Computed values

formula, space group, theory, result
Co9 Cu3 O16, "Cm, monoclinic", r2SCAN+U, spin-spiral energy gain over the lowest collinear state 1.2 meV per magnetic atom; spin-spiral rotation angle per unit length 269 ° per nm; spin-spiral period length 2π/q 13 angstrom
CuFeIn2O5, P-6m2, r2SCAN+U, spin-spiral energy gain over the lowest collinear state 13.3 meV per magnetic atom; spin-spiral rotation angle per unit length 737 ° per nm; spin-spiral period length 2π/q 5 angstrom; angle away from parallel or antiparallel alignment for the spiral's nearest rotating spins 60 °